Simulation summary

tetragonal NpAsS (space group P4/nmm, no. 129) / r²SCAN / mean density of states in a window of roughly ±0.2 eV centred on EF: 0.498 states/eV per atom / spin polarization ratio near the Fermi energy: 69.57 % / maximum site-projected spin moment: 3.556 Bohr magnetons